compound; space group; system; method; remark; result
GaPtZn2; F-43m; -; WC; -; "D(E) averaged from about 0.2 eV below to about 0.2 eV above EF 0.312 states/eV per atom; average Fermi velocity 8.481 10⁵ m/s"
LiFeHf2F11; C2/m; -; DFT (r2SCAN); -; net magnetization 0.27 μB/atom
Ag2MnSn; Fm-3m; -; SevenNet-l3i5 (machine-learned potential); -; ΔHf 0.12 eV/atom
Ca2O6SnTi; P4/mmm; -; mBJ; -; hole eff. mass (directional harmonic avg.) 1.436 m0
CuGdLaO4; I4mm; +1.5% biaxial strain in the (001) plane; MACE-MPA-0 (machine-learned potential); -; "ΔE vs. the undeformed cell 6.136 meV/atom; average of the two in-plane principal stresses (tension taken as positive) 4.690 GPa"
AlMo3; Immm; -; WC; -; "D(E) averaged from about 0.2 eV below to about 0.2 eV above EF 0.746 states/eV per atom; average Fermi velocity 3.822 10⁵ m/s"
FeI6Sr2; Fm-3m; -; DFT (r2SCAN); -; computed electronic band gap 1.36 eV
CGeSi; Imm2; -; PET-OMat-S (machine-learned potential); -; cell volume per atom 14.5 Å³ per atom
CNb2; P-3m1; +2.4% biaxial strain in the (0001) plane; DFT (PBE); -; lowest ω_opt(Γ) (< 0 if imaginary) 140.2 cm-1
rorisite (CaFCl); P4/nmm; -; r²SCAN+D3(BJ); without LO-TO splitting; maximum zone-center phonon frequency (no LO-TO splitting) 354 cm-1
Hf2N5NbZr2; I4/mmm; +2% biaxial strain in the (110) plane; DFT (r2SCAN); -; computed electronic band gap 0.00 eV
Co3Pt3Fe2; R3m; -; DFT (r2SCAN); -; "D(E) averaged from about 0.2 eV below to about 0.2 eV above EF 0.801 states/eV per atom; DOS spin polarization near EF -59.31 %; maximum local spin moment 3.121 μB"
INPd2; P42; -; optB88-vdW; doubtful: it includes the strain energy of another functional's geometry; ΔHf 0.36 eV/atom
La3O6Sc; Cm; -; DFT (PBE); doubtful; conduction-band effective mass 2.86 m0
CrN5Ti2Zr2; Immm; +1.5% uniaxial strain along [100]; PET-OMat-S (machine-learned potential); -; "ΔE vs. the undeformed cell 2.434 meV/atom; uniaxial stress (tension positive) 4.941 GPa"
B8MnMo; P2/m; -; PET-OMat-S (machine-learned potential); -; ΔHf -0.18 eV/atom